Simulation summary

formula, case, theory, remark, result
bare Cu(111), "reaction HfCl4 → HfCl3* + Cl* at a full inhibitor layer of CF3C2H4SH (bound by CF3C2H4SH → C3H4SF3* + ½ H2; 6.1 per nm²), less one molecule per cell,, 1.48 nm² cell, gas at 10 Pa", transition-state theory on optB88-vdW//r2SCAN+rVV10, "not checked against measurements; the inhibitors move aside, over an unknown barrier; the reference layer relaxed to a lower form; the top may be a constrained point on the way into the layer; with estimated vibrations", "lg(k/s⁻¹) for the reaction starting from the adsorbed state, 250 °C -5.4"
a-SiO2 with a surface OH coverage of 4.1 per nm², "reaction O-H* + Mo(MeCp)(CO)2(NO) → O-Mo(CO)2(NO)* + MeCpH (Mo(MeCp)(CO)2(NO) = dicarbonyl(methylcyclopentadienyl)(nitrosyl)molybdenum) at a full inhibitor layer of acetic acid (bound by AcOH + OH* → C2H3O2* + H2O; 3.4 per nm²), less one molecule per cell,, 1.45 nm² supercell, gas pressure 10 Pa", transition-state theory on rev-vdW-DF2//r2SCAN+rVV10, not checked against measurements; a higher saddle may lie on the way; an unconfirmed saddle; one patch of a glass that a learned potential made; the slab has a lower form; with estimated vibrations, "lg(k/s⁻¹) for the reaction starting from the adsorbed state, 250 °C -2.6"
amorphous HfO2 with 6.7 OH/nm² after Ru(chd)(CO)3 → Ru(chd)(CO)2* + CO, "reaction Ru(chd)(CO)2* + H2 → RuH(CO)2(chd·H)* (and then RuC8H10O2 leaves to the gas), 1.19 nm² supercell, gas pressure 10 Pa", transition-state theory on optB88-vdW//r2SCAN+rVV10, not checked against measurements; a higher saddle may lie on the way; a lower path may exist; one patch of a glass that a learned potential made, "lg(k/s⁻¹) for the reaction starting from the adsorbed state, 250 °C 5.1"
pristine C54-TiSi2(001), "reaction Hf(NMe2)4 → Hf(NMe2)3* + NMe2* (Hf(NMe2)4 = tetrakis(dimethylamido)hafnium) at a full inhibitor layer of ethanol (bound by EtOH → C2H5O* + H*; 5.1 per nm²), less one molecule per cell,, 1.57 nm² supercell, gas pressure 10 Pa", transition-state theory on optB88-vdW//r2SCAN+rVV10, "not checked against measurements; a lower path may exist; from a constrained structure, not a true saddle; the slab has a lower form; with estimated vibrations", "lg(k/s⁻¹) for the reaction starting from the adsorbed state, 250 °C -5.5"
rutile SnO2(110) terminated by 4.7 terminal and 4.7 bridging OH groups per nm², "reaction O-H* + HfCl4 → O-HfCl3* + HCl at a full inhibitor layer of (dimethylamino)trimethylsilane (bound by SiMe3(NMe2) + H* → SiC3H9* + C2H7N; 2.3 per nm²), 1.29 nm² supercell, gas pressure 10 Pa", transition-state theory on optB88-vdW//r2SCAN+rVV10, "not checked against measurements; from a constrained structure, not a true saddle; sensitive to the slab's thickness; with estimated vibrations", "lg(k/s⁻¹) for the reaction starting from the adsorbed state, 250 °C -5.5"
"TiN(111), with a full layer of O in the places of the next N, and H on one O in three", "reaction C5H13O2Si* + H2O → C5H14O3Si + H* at a full inhibitor layer of trimethoxy(propyl)silane (bound by Si(nPr)(OMe)3 + H* → SiC5H13O2* + CH4O; 1.8 per nm²), 1.62 nm² cell, gas at 10 Pa", transition-state theory on rev-vdW-DF2//r2SCAN+rVV10, r2SCAN+rVV10 missed its lab check on layers' densities and losses; other bonds change too; with estimated vibrations, "lg(k/s⁻¹) for the reaction starting from the adsorbed state, 250 °C -12.1"
clean W(110), "reaction [C6H13F3NSi]* + Hf(NMe2)4 → NMe2* + [C6H13F3NSi]Hf(NMe2)3* (Hf(NMe2)4 = tetrakis(dimethylamido)hafnium) at a full inhibitor layer of (dimethylamino)dimethyl(3,3,3-trifluoropropyl)silane (bound by SiMe2(C2H4CF3)(NMe2) → SiC6H13NF3* + CH3*; 1.3 per nm²), 1.48 nm² supercell, gas pressure 10 Pa", transition-state theory on optB88-vdW//r2SCAN+rVV10, not checked against measurements; an unconfirmed saddle; the reference layer relaxed to a lower form; with estimated vibrations, "lg(k/s⁻¹) for the reaction starting from the adsorbed state, 250 °C -16.1"
a-Ta2O5 with a surface OH coverage of 4.7 per nm², "reaction SiMe3(NMe2) → SiMe3* + NMe2* (SiMe3(NMe2) = (dimethylamino)trimethylsilane), 1.27 nm² supercell, gas pressure 10 Pa", transition-state theory on rev-vdW-DF2//r2SCAN+rVV10, this method missed its lab check on sticking probabilities; one patch of a glass that a learned potential made; the slab has a lower form; with estimated vibrations, "lg(k/s⁻¹) for the reaction starting from the adsorbed state, 250 °C 5.1"
bare Ru(0001), "reaction [C2H5O]* + RuCp2 → C5H5* + [C2H5O]Ru(C5H5) (RuCp2 = bis(cyclopentadienyl)ruthenium) at a full inhibitor layer of ethanol (bound by EtOH → C2H5O* + ½ H2; 5.7 per nm²), less one molecule per cell,, 1.57 nm² cell, gas at 10 Pa", transition-state theory on optB88-vdW//r2SCAN+rVV10, "not checked against measurements; a lower path may exist; an inhibitor lifts off the surface, over an unknown barrier; from a constrained structure, not a true saddle; with estimated vibrations", "lg(k/s⁻¹) for the reaction starting from the adsorbed state, 250 °C -6.1"
clean Rh(111), "reaction Hf(NMe2)4 → Hf(NMe2)3* + NMe2* (Hf(NMe2)4 = tetrakis(dimethylamido)hafnium) at a full inhibitor layer of butanethiol (bound by BuSH → C4H9S* + ½ H2; 7.0 per nm²), less one molecule per cell,, 0.99 nm² supercell, gas pressure 10 Pa", transition-state theory on optB88-vdW//r2SCAN+rVV10, "not checked against measurements; a surface atom is drawn up, over an unknown barrier; from a constrained structure, not a true saddle; its electronic state is in doubt; r2SCAN+rVV10's magnetism here may be an artefact; the reference layer relaxed to a lower form; with estimated vibrations", "lg(k/s⁻¹) for the reaction starting from the adsorbed state, 250 °C -49.4"
clean Co(0001), "reaction Ru(acac)2(CO)2 → Ru(acac)2(CO)* + CO* (Ru(acac)2(CO)2 = bis(acetylacetonato)dicarbonylruthenium), 1.47 nm² supercell, gas pressure 10 Pa", transition-state theory on rev-vdW-DF2//r2SCAN+rVV10, this method missed its lab check on sticking probabilities; crowded by its periodic images; the adsorbed molecule has a nearly broken bond; with estimated vibrations, "lg(k/s⁻¹) for the reaction starting from the adsorbed state, 250 °C 7.4"
wurtzite CoO(0001) with 5.7 bridging OH per nm² (a model of cobalt's native oxide), "reaction RuCpEt(CO)2 → Ru(C5H5)Et(CO)* + CO (RuCpEt(CO)2 = dicarbonyl(cyclopentadienyl)(ethyl)ruthenium), 1.40 nm² cell, gas at 10 Pa", transition-state theory on HSE06-D3(BJ)//r2SCAN+rVV10, r2SCAN+rVV10 missed its lab check on sticking probabilities; a higher saddle may lie on the way; with estimated vibrations, "lg(k/s⁻¹) for the reaction starting from the adsorbed state, 250 °C -8.9"
"(NH2 + H)/Si(100)-(2×1) (1 NH2 and 1 H per dimer, all NH2 on the same side of the row)", "reaction Si-H* + MoCl5 → Si-Cl* + MoHCl4 at a full inhibitor layer of butanethiol (bound by BuSH + NH2* → C4H9S* + NH3; 3.4 per nm²), 1.18 nm² supercell, gas pressure 10 Pa", transition-state theory on HSE06-D3(BJ)//r2SCAN+rVV10, "not checked against measurements; from a constrained structure, not a true saddle; its electronic state is in doubt; the true top may be higher; with estimated vibrations", "lg(k/s⁻¹) for the reaction starting from the adsorbed state, 400 °C 7.8"
a-Al2O3 with a surface OH coverage of 7.2 per nm², "reaction O-[C3H9Si]* + MoO2(acac)2 → O-MoO(acac)2(O[C3H9Si])* (MoO2(acac)2 = bis(acetylacetonato)dioxomolybdenum) at a full inhibitor layer of (dimethylamino)trimethylsilane (bound by SiMe3(NMe2) + H* → SiC3H9* + C2H7N; 2.7 per nm²), less one molecule per cell,, 1.11 nm² supercell, gas pressure 10 Pa", transition-state theory on HSE06-D3(BJ)//r2SCAN+rVV10, not checked against measurements; an unconfirmed saddle; crowded by its periodic images; one patch of a glass that a learned potential made; the slab has a lower form; with estimated vibrations, "lg(k/s⁻¹) for the reaction starting from the adsorbed state, 250 °C -15.1"
"amorphous Si2N2O with surface coverages of 1.7 nm⁻² for NH2, 3.4 nm⁻² for OH and 3.4 nm⁻² for NH", "reaction Ru(PhEt)(Et-chd) → Ru(PhEt)* + Et-chd (Ru(PhEt)(Et-chd) = (1-ethyl-1,4-cyclohexadiene)(ethylbenzene)ruthenium), 1.18 nm² supercell, gas pressure 10 Pa", transition-state theory on optB88-vdW//r2SCAN+rVV10, "r2SCAN+rVV10 missed its lab check on sticking probabilities; a lower path may exist; an upper limit; from a constrained structure, not a true saddle; its edge-sharing tetrahedra may be unusually reactive; one patch of a glass that a learned potential made; the slab has a lower form; with estimated vibrations", "lg(k/s⁻¹) for the reaction starting from the adsorbed state, 250 °C -11.7"
Si0.5Ge0.5(100)(2×1) at 1 ML H coverage (one H on each dimer atom), "reaction Ge-H* + PH2(tBu) → Ge-PH2* + isobutane (PH2(tBu) = (tert-butyl)phosphine), 1.22 nm² supercell, gas pressure 10 Pa", transition-state theory on HSE06-D3(BJ)//r2SCAN+rVV10, r2SCAN+rVV10 missed its lab check on sticking probabilities; a lower path may exist; a structure isn't fully relaxed; one random arrangement of the alloy; with estimated vibrations, "lg(k/s⁻¹) for the reaction starting from the adsorbed state, 250 °C -16.5"